DFT results

RPBE predicts that TaNbC2 in P-6m2 has a DOS near EF (about ±0.2 eV) of 0.810 states/eV per atom and a mean Fermi speed of 3.399 10⁵ m/s.
revTPSS gives a (0 1 0)-oriented surface of Ta2O5 in Pmmn (6.6 Å film) an ionization potential of 5.62 eV.